r2SCAN run on non-crystalline In-Ga oxide of metal composition In:Ga = 1:2, In atom (bonded to 4 O; to 5 O without the defect; 2.73 Å from the defect) at an O vacancy holding two H (charge +2; as one H on metal and a hydroxyl; the missing O was bonded to 2 In and 1 Ga; nearest metals Ga at 1.9 Å, In at 2.7 Å, Ga at 3.0 Å, Ga at 3.2 Å and In at 3.4 Å) (remark: not checked against measurements; a learned potential made the glass; without the cell's charged background, about 0.2 eV higher per unit of positive charge; with the core hole its sign may differ) finished: initial-state ΔBE(In 1s) vs. the In mean in the defect-free film = 0.23 eV, In 1s binding energy shift in the initial-state approximation, relative to the same atom without the defect = 0.39 eV
rev-vdW-DF2//r2SCAN+rVV10 run on low-cristobalite SiO2(101) carrying 4.9 single silanol (≡Si–OH) sites per nm², etch step (*O)SiCl3 + HF(g) → *OH + SiCl3F(g) (HF breaking the last Si-O back bond; once the site has reacted with 2 HCl), 1.63 nm² surface cell (remark: not checked against measurements) finished: E_ads of the reactant (negative if bound) = -0.65 eV, reaction energy ΔEr (free reactants → free products) = -0.04 eV, ΔE_rxn from isolated reactants to adsorbed products (before desorption) = -0.29 eV, E_des of the gaseous product = 0.25 eV